{"compound": "Ni(CH2CHCH2)(CH2CHCH)(a) → Ni(CH2CHCH2)(a) + CH2CHCH(a) on the nickel (111) surface", "method": "RPBE//rev-vdW-DF2", "remark": "this method puts whole depositions too far uphill", "reaction energy (each species adsorbed separately) [eV]": 0.16}
{"compound": "reaction cyclo[C(CHC)CH(O)CHCCCH]* → cyclo[C(CH)CH(O)CHCCCH]* + C* on Ru(10-11)", "method": "rev-vdW-DF2", "remark": "not checked against measurements", "reaction energy (each species adsorbed separately) [eV]": -0.36}
{"compound": "dissociation of adsorbed HCHO into CH2* and O* on Si-terminated CoSi2(111)", "method": "rev-vdW-DF2", "remark": "not checked against measurements", "reaction energy (each species adsorbed separately) [eV]": -0.45}
{"compound": "Mo native oxide, modeled as a-MoO3 with 4.1 OH/nm²", "system": "reaction C3H9Si* + H2O → C3H10OSi + H* at a full inhibitor layer of (dimethylamino)trimethylsilane (bound by SiMe3(NMe2) + H* → SiC3H9* + C2H7N; 2.7 per nm²), in-plane cell area 1.46 nm²", "method": "optB88-vdW//r2SCAN+rVV10", "remark": "r2SCAN+rVV10 missed its lab check on layers' densities and losses; one patch of a glass that a learned potential made", "reaction energy (from the separated reactants to the adsorbed products) [eV]": -0.30, "reaction energy (from the separated reactants to the separated products) [eV]": 0.56, "desorption energy of the gaseous product [eV]": 0.86}